Simulation summary

With rev-vdW-DF2//r2SCAN+rVV10, we obtain for the reaction Br(g) → Br(surface) on clean Rh(100) surface after uptake of 10.5 Br atoms/nm² (lateral cell area of 1.15 nm²) (remark: r2SCAN+rVV10 missed its lab check; a rebuilt layer, which a real surface needn't reach; r2SCAN+rVV10's magnetism here may be an artefact) a coverage-averaged reaction energy, 0 → this coverage of -2.80 eV.

Calculations on the reaction HF(g) → HF(surface, split or whole) on 4H-SiC(000-1), with one H on each top C atom, after adsorbing 3.1 HF per nm² (0.98 nm² cell) with rev-vdW-DF2//r2SCAN+rVV10 (remark: r2SCAN+rVV10 missed its lab check on metals; a rebuilt layer, which a real surface needn't reach; on the hexagonally stacked one of this polytype's two terraces) yield a coverage-averaged reaction energy, 0 → this coverage of -1.17 eV and a mean reaction energy between 2.0 nm⁻² and this coverage of -1.93 eV.